Simulation summary

We ran r2SCAN on HSE06 geometries on the point defect Cu(Ge) in argutite (germanium oxide) (charge +1, spin 2, about C2v symmetry, nucleus: O with 2 Ge at 1.83 to 1.87 Å and 1 Cu at 1.90 Å, 1.9 Å from the atom with the most spin, mean of 2 alike) (remark: not a gapped ground state in this method; in a test radical the isotropic part was over 25% off the all-electron value) and found that its ¹⁷O A_iso is -17.5 MHz and its A_dip(¹⁷O) (A∥ = A_iso + 2A_dip) is -6.11 MHz.

When Sc(Hf)-Si(Hf) in orthorhombic hafnium dioxide in Pca2₁, orthorhombic (charge -2, spin 1/2, about C1 symmetry, nucleus: O with 1 Si at 1.68 Å and 2 Hf at 2.17 to 2.22 Å, 1.68 Å from the atom with the most spin) is calculated with PBEsol on HSE06 geometries (remark: the electron may be partly the host's own), the ¹⁷O A_iso is -65.9 MHz, the A_dip(¹⁷O) (A∥ = A_iso + 2A_dip) is -10.0 MHz and the N↑ − N↓ in the atom's Voronoi cell is 0.066 electrons.

We ran r2SCAN on HSE06 geometries on the point defect Mo(Sn) in tetragonal rutile stannic oxide (charge +1, spin 1/2, about D2h symmetry, nucleus: O with 1 Mo at 1.99 Å and 2 Sn at 2.10 to 2.11 Å, 1.99 Å from the atom with the most spin, mean of 4 alike) (remark: in a test radical the isotropic part was over 25% off the all-electron value) and found that its ¹⁷O A_iso is -1.36 MHz and its A_dip(¹⁷O) (A∥ = A_iso + 2A_dip) is -3.22 MHz.

We ran r2SCAN on HSE06 geometries on Si(Zr)-Oᵢ in monoclinic zirconium oxide (charge -1, spin 1/2, about C1 symmetry, nucleus: O with 3 Zr at 2.09 to 2.15 Å, 2.66 Å from the atom with the most spin) (remark: this charge is never the stable one; in a test radical the isotropic part was over 25% off the all-electron value) and found that its ¹⁷O A_iso is -7.50 MHz and its A_dip(¹⁷O) (A∥ = A_iso + 2A_dip) is -2.78 MHz.

When Ag on Zn's site next to F on O's site in wurtzite ZnO in P63mc (charge +1, spin 1/2, about Cs symmetry, nucleus: O with 3 Zn at 1.98 to 1.99 Å and 1 Ag at 2.14 Å, 2.14 Å from the atom with the most spin) is calculated with PBEsol on HSE06 geometries, the ¹⁷O A_iso is -37.9 MHz, the A_dip(¹⁷O) (A∥ = A_iso + 2A_dip) is -30.3 MHz, the ¹⁷O NQCC is -3.25 MHz and the N↑ − N↓ in the atom's Voronoi cell is 0.192 electrons.

We ran PBEsol on HSE06 geometries on W on Hf's site in HfZrO4 in Pc (polar orthorhombic phase, Hf and Zr in alternate (001) planes, charge -2, spin 1, about C1 symmetry, nucleus: O with 2 Zr at 1.99 to 2.10 Å and 1 W at 2.07 Å, 2.07 Å from the atom with the most spin) (remark: this charge is never the stable one) and found that its ¹⁷O A_iso is -1.25 MHz, its A_dip(¹⁷O) (A∥ = A_iso + 2A_dip) is 2.81 MHz and its N↑ − N↓ in the atom's Voronoi cell is 0.094 electrons.

We ran HSE06 on Zn(Ga)-Liᵢ in beta-gallia in C2/m, monoclinic (charge +1, spin 1/2, on the Ga site with 4 O at a mean 1.84 Å, about C1 symmetry, nucleus: O with 3 Ga at 1.88 to 2.03 Å, 2.31 Å from the atom with the most spin) and found that its ¹⁷O A_iso is -67.5 MHz, its A_dip(¹⁷O) (A∥ = A_iso + 2A_dip) is -54.4 MHz, its ¹⁷O NQCC is -1.12 MHz, its asymmetry parameter η is 0.40, its N↑ − N↓ in the atom's Voronoi cell is 0.324 electrons and its Ns↑ − Ns↓ in the atom's PAW sphere is 0.010 electrons.

We ran DD-PBE0 on HSE06 geometries on Ga(Zn)-Li(Zn) in monoclinic IGZO in P2/m, monoclinic (Ga and Zn ordered in rows, charge +1, spin 1/2, about C1 symmetry, nucleus: O with 2 Ga at 1.85 to 2.12 Å and 2 Zn at 2.05 to 2.06 Å, 2.62 Å from the atom with the most spin) and found that its ¹⁷O A_iso is -7.88 MHz, its A_dip(¹⁷O) (A∥ = A_iso + 2A_dip) is -11.7 MHz, its ¹⁷O NQCC is -3.09 MHz and its N↑ − N↓ in the atom's Voronoi cell is 0.063 electrons.

We ran DD-PBE0 on HSE06 geometries on Zr(La)-Hᵢ in hexagonal lanthanum(III) oxide in P3̄m1, trigonal (charge +1, spin 1/2, about C1 symmetry, nucleus: O with 1 Zr at 2.17 Å and 3 La at 2.48 to 2.57 Å, 2.52 Å from the atom with the most spin) (remark: this charge is never the stable one) and found that its ¹⁷O A_iso is -10.4 MHz, its A_dip(¹⁷O) (A∥ = A_iso + 2A_dip) is -4.51 MHz, its ¹⁷O NQCC is -0.84 MHz and its N↑ − N↓ in the atom's Voronoi cell is 0.034 electrons.

When Tc on Ti's site in tetragonal SrTiO3 in I4/mcm (charge +2, spin 1/2, about C1 symmetry, nucleus: O with 1 Tc at 1.87 Å, 1 Ti at 2.13 Å and 2 Sr at 2.73 to 2.75 Å, 1.87 Å from the atom with the most spin) is calculated with DD-PBE0 on HSE06 geometries (remark: some of the distortion may be the host's own), the ¹⁷O A_iso is -5.08 MHz, the A_dip(¹⁷O) (A∥ = A_iso + 2A_dip) is -16.8 MHz and the N↑ − N↓ in the atom's Voronoi cell is 0.101 electrons.

We ran HSE06 on the point defect Fe(Y) in cubic yttrium(III) oxide in Ia3̄, cubic (charge -2, spin 3/2, on the Y site with 6 O at a mean 2.28 Å, about C1 symmetry, nucleus: O with 4 Y at 2.23 to 2.30 Å, 3.77 Å from the atom with the most spin) and found that its ¹⁷O A_iso is 2.50 MHz, its A_dip(¹⁷O) (A∥ = A_iso + 2A_dip) is 0.31 MHz, its ¹⁷O NQCC is -0.64 MHz, its asymmetry parameter η is 0.48, its N↑ − N↓ in the atom's Voronoi cell is -0.027 electrons and its Ns↑ − Ns↓ in the atom's PAW sphere is -0.001 electrons.

When the point defect Ir(Al) in α-aluminium oxide in R3̄c, rhombohedral (charge +3, spin 3/2, about C3 symmetry, nucleus: O with 3 Al at 1.92 to 2.15 Å and 1 Ir at 1.94 Å, 1.94 Å from the atom with the most spin, mean of 3 alike) is calculated with r2SCAN on HSE06 geometries (remark: in a test radical the isotropic part was over 25% off the all-electron value), the ¹⁷O A_iso is -4.51 MHz and the A_dip(¹⁷O) (A∥ = A_iso + 2A_dip) is -3.75 MHz.

We ran HSE06 on N(O)-Naᵢ in low quartz (silicon dioxide) (charge +1, spin 1/2, about C1 symmetry, nucleus: O with 2 Si at 1.59 to 1.62 Å, 2.74 Å from the atom with the most spin) and found that its ¹⁷O A_iso is -0.92 MHz, its A_dip(¹⁷O) (A∥ = A_iso + 2A_dip) is -2.39 MHz, its ¹⁷O NQCC is -4.82 MHz, its asymmetry parameter η is 0.23, its N↑ − N↓ in the atom's Voronoi cell is 0.011 electrons and its local p-channel spin population (PAW-sphere projection) is 0.010 electrons.

When Hf(In)-V(In) in bixbyite indium sesquioxide in Ia3̄, cubic (charge -1, spin 1/2, on the In site with 6 O at a mean 2.18 Å and the In site with 6 O at a mean 2.19 Å, about C1 symmetry, nucleus: O with 4 In at 2.16 to 2.22 Å, 2.66 Å from the atom with the most spin) is calculated with HSE06 (remark: this charge is never the stable one), the ¹⁷O A_iso is -6.47 MHz, the A_dip(¹⁷O) (A∥ = A_iso + 2A_dip) is -10.2 MHz, the N↑ − N↓ in the atom's Voronoi cell is 0.055 electrons, the Ns↑ − Ns↓ in the atom's PAW sphere is 0.001 electrons and the local p-channel spin population (PAW-sphere projection) is 0.051 electrons.

When La(Hf)-Y(Hf) in hafnon (hafnium orthosilicate) (charge 0, spin 1, about C1 symmetry, nucleus: O with 1 Si at 1.66 Å and 2 Hf at 2.18 to 2.29 Å, 2.26 Å from the atom with the most spin) is calculated with DD-PBE0 on HSE06 geometries (remark: the defect's images may have set the spin's place), the ¹⁷O A_iso is -26.7 MHz, the A_dip(¹⁷O) (A∥ = A_iso + 2A_dip) is -27.3 MHz, the ¹⁷O NQCC is 4.02 MHz and the N↑ − N↓ in the atom's Voronoi cell is 0.324 electrons.

When F on O's site next to a vacancy of Mg in MgO in Fm-3m (charge +1, spin 1, about Cs symmetry, nucleus: O with 6 Mg at 2.05 to 2.14 Å, 5.91 Å from the atom with the most spin) is calculated with DD-PBE0 on HSE06 geometries (remark: HSE06, which gave the structure, may spread the hole too far), the ¹⁷O A_iso is -1.05 MHz, the A_dip(¹⁷O) (A∥ = A_iso + 2A_dip) is -2.23 MHz, the ¹⁷O NQCC is -0.66 MHz and the N↑ − N↓ in the atom's Voronoi cell is 0.023 electrons.